{"compound": "amorphous InGaZnO4 of low density (5.53 g/cm³)", "system": "Ga atom (bonded to 4 O; 3.41 Å from the defect) at an O vacancy holding one H (charge -1; as H on metal; the missing O was bonded to 2 In, 1 Ga and 1 Zn; nearest metals Zn at 1.9 Å, Ga at 2.0 Å, In at 2.6 Å, In at 2.8 Å and Ga at 3.2 Å)", "method": "HSE06 on r²SCAN geometries", "remark": "such values missed their lab check; a learned potential made the glass; metals trap two of the electrons, and in HSE06 such forms are almost never as stable as charge +1", "⁷¹Ga QCC (C_Q) [MHz]": -7.7}